Calculated properties

r2SCAN+D3(BJ) gives AlBP2 [P-4m2] a V/N of 15.6 A^3/atom. GGA-PBEsol predicts that a Sn dopant on a Ga site in LiGaTe$_{2}$ [R3m, #160] (1 out of 7) has a DOS within ~0.4 eV of E$_{F}$ of 0.153 states/eV per atom. non-SCC DFTB+LJ (tight binding) gives a sheet of r-BN [R3m] (2 layers) an effective mass of electrons of 0.53 mₑ. HSE gives a Zn dopant on a Mn site in MnAlO$_{3}$ [P$\bar{1}$, #2] (1 out of 6) a theoretical energy gap between occupied and unoccupied states of 1.954 eV, a M$_{tot}$ per cell of 3 Bohr magnetons and a maximum spin magnetic moment on a single atom of 3.320 Bohr magnetons. r²SCAN gives a neutral vacant Hf site in Ti$_{2}$HfCN$_{2}$ [P$\bar{3}$m1, #164] (cell size N$_{atoms}$ = 24) a DOS within ~0.4 eV of E$_{F}$ of 0.210 states/eV per atom. PET-OMAD-S (machine-learned potential) gives InGaBAs$_{3}$ (11$\bar{2}$0) [P3m1, #156] (d$_{slab}$ = 3.9 Å) a surface formation energy of 0.33 J/m^2. HSE gives ordered Sn$_{0.5}$Ge$_{0.5}$Se$_{0.5}$Te$_{0.5}$ (11$\bar{2}$0) [R3m, #160] (d$_{slab}$ = 8.3 Å) a theoretical direct band gap of 1.116 eV. HSE06@PBE predicts that zincblende AlAs has a theoretical bandgap of 2.14 eV. Experiment gives AlAs (F-43m) a band gap of 2.16 eV (cubic, indirect). PBE0 predicts that an O dopant on a F site in CrF$_{2}$ [P2$_{1}$/c, #14] (biaxial ε$_{∥}$ = -1.2% on (100), 12.5% O) has a theoretical largest gap near E$_{F}$ of 2.639 eV, a theoretical energy gap between occupied and unoccupied states of 2.639 eV, a M$_{tot}$ per cell of 15 Bohr magnetons and a maximum spin magnetic moment on a single atom of 3.100 Bohr magnetons. RPBE predicts that CoAg (11$\bar{2}$0) [P$\bar{6}$m2, #187] (d$_{slab}$ = 6.8 Å) has a DOS within ~0.2 eV of E$_{F}$ of 1.037 states/eV per atom, a spin polarisation near the Fermi level of -70.93 % and a maximum spin magnetic moment on a single atom of 1.858 Bohr magnetons. GGA-PBE predicts that Ge$_{2}$SbAuTe$_{5}$ (11$\bar{2}$0) [P3m1, #156] (d$_{slab}$ = 6.5 Å) has an ionisation energy of 4.39 eV. RPBE predicts that MnSb$_{4}$ (110) [C2/m, #12] (d$_{slab}$ = 11.8 Å) has a WF of 4.40 eV.